Sc3Al2GaN6 (R3, no. 146)
functional: DFT-PBE
density: 3.718 g/cm³
mean distance to the nearest neighbour: 1.962 Å
lattice constant a: 5.813 Å
lattice constant c: 15.69 Å
mean distance from the Al site to its 4 nearest neighbours: 1.958 Å

beta-Ti3Au, +2% biaxial strain parallel to (001)
functional: DFT (r2SCAN)
density: 8.367 g/cm³
mean distance to the nearest neighbour: 2.623 Å
shortest distance from Ti to its first shell of neighbours: 2.511 Å
longest distance from Ti to its first shell of neighbours: 3.164 Å
strain normal to the (001) plane: -1.287 %

CaMnNiP2 (I-4m2)
functional: DFT-PBEsol
density: 5.044 g/cm³
mean distance to the nearest neighbour: 2.379 Å
lattice constant a: 3.779 Å
lattice constant c: 9.944 Å
mean distance from the Ni site to its 4 nearest neighbours: 2.230 Å

InVSe4 (P21/c), spins alternating (001) planes
functional: DFT-PBEsol
density: 6.363 g/cm³
mean distance to the nearest neighbour: 2.495 Å

SrCaCr2O5 (Pmmm, no. 47)
functional: DFT-PBEsol
remark: not the ground state
density: 4.872 g/cm³
mean distance to the nearest neighbour: 2.032 Å
lattice constant a: 3.691 Å
lattice constant b: 5.364 Å
lattice constant c: 5.365 Å
mean distance from the Cr site to its first shell of neighbours: 1.887 Å

zinc-blende GaAs (F-43m), +0.75% biaxial strain in the (001) plane
functional: DFT-PBE
density: 5.018 g/cm³
mean distance to the nearest neighbour: 2.496 Å
shortest distance from As to its first shell of neighbours: 2.496 Å
longest distance from As to its first shell of neighbours: 2.496 Å
strain normal to the (001) plane: -0.629 %
lab value: unstrained GaAs (zincblende, F-43m): density = 5.32 g/cm³ (300 K)

Cs3Sb (cesium antimonide) (P63/mmc, no. 194)
functional: DFT (r2SCAN)
density: 3.839 g/cm³
mean distance to the nearest neighbour: 3.877 Å
lattice constant a: 6.645 Å
lattice constant c: 11.77 Å
mean distance from the Cs site to its first shell of neighbours: 4.213 Å
lab value: Cs3Sb (cubic, Fm-3m): density = 4.4 g/cm³

SnS2 (P6222)
functional: DFT-PBEsol
density: 2.857 g/cm³
mean distance to the nearest neighbour: 2.412 Å
lattice constant a: 6.909 Å
lattice constant c: 7.712 Å
mean distance from the Sn site to its 4 nearest neighbours: 2.412 Å
lab value: SnS2 (hexagonal, P-3m1): density = 4.5 g/cm³

Mg4VN4 (P-43m, no. 215), +2.4% biaxial strain parallel to (001)
functional: DFT-PBEsol
density: 3.010 g/cm³
mean distance to the nearest neighbour: 2.067 Å
shortest distance from N to its first shell of neighbours: 2.017 Å
longest distance from N to its first shell of neighbours: 2.167 Å
strain normal to the (001) plane: -1.419 %

SrHg2As2 (I4/mmm)
functional: DFT-PBEsol
density: 8.677 g/cm³
mean distance to the nearest neighbour: 2.841 Å
lattice constant a: 4.308 Å
lattice constant c: 13.17 Å
mean distance from the Sr site to its 16 nearest neighbours: 3.612 Å

LiCrAsBr (P3m1)
functional: DFT-PBE
density: 4.545 g/cm³
mean distance to the nearest neighbour: 2.619 Å
lattice constant a: 3.688 Å
lattice constant c: 6.632 Å
mean distance from the Br site to its 6 nearest neighbours: 2.815 Å

FeCo2Ni4Au (Pmm2)
functional: DFT-PBEsol
density: 11.09 g/cm³
mean distance to the nearest neighbour: 2.465 Å
lattice constant a: 3.580 Å
lattice constant b: 3.601 Å
lattice constant c: 7.030 Å
mean distance from the Au site to its 12 nearest neighbours: 2.566 Å

AlTaO4 (aluminum tantalate) (Cmmm, no. 65)
functional: DFT-PBEsol
density: 7.269 g/cm³
mean distance to the nearest neighbour: 1.942 Å
lattice constant a: 6.390 Å
lattice constant b: 6.517 Å
lattice constant c: 2.983 Å
shortest distance from Al to another atom: 1.930 Å
lab value: AlTaO4 (alumotantite, Pbcn): density = 7.47 g/cm³

TiPtSSe3 (P3m1, no. 156)
functional: PBE+D3(BJ)
density: 7.030 g/cm³
mean distance to the nearest neighbour: 2.494 Å
lattice constant a: 3.604 Å
lattice constant c: 10.75 Å
mean distance from the Ti site to its 6 nearest neighbours: 2.520 Å

Ir2TlSn2 (P-3m1, no. 164)
functional: DFT-PBEsol
density: 13.76 g/cm³
mean distance to the nearest neighbour: 2.696 Å
lattice constant a: 4.573 Å
lattice constant c: 5.508 Å
mean distance from the Sn site to its 5 nearest neighbours: 2.776 Å

MgInAlO4 (Imma, no. 74)
functional: DFT-PBE
density: 4.749 g/cm³
mean distance to the nearest neighbour: 1.994 Å
lattice constant a: 5.989 Å
lattice constant b: 6.189 Å
lattice constant c: 8.681 Å
mean distance from the Mg site to its 4 nearest neighbours: 2.029 Å